{"formula": "Hf2Zr2VSe10", "sg": "#12", "xc": "SOGGA", "density of states within about 0.4 eV of the Fermi level [states/eV per atom]": 0.335, "spin polarisation near the Fermi level [%]": 59.24, "largest spin moment on one atom [μB]": 1.274}
{"formula": "Sr4Pb4SiGe3", "sg": "Pm", "xc": "DFT (PBEsol)", "density of states within about 0.4 eV of the Fermi level [states/eV per atom]": 0.543, "energy of mixing from SrPbSi and SrPbGe in the Pnma structure [meV/atom]": 0.008}